DFT results

When rhombohedral Nb8RuIr3Co12 [R-3m] is calculated with DFT-PBEsol (remark: doubtful: the cell and its end members may not have kept one structure), the mixing enthalpy with respect to R-3m Nb2IrCo3 and R-3m Nb2RuCo3 is 0.693 meV/atom.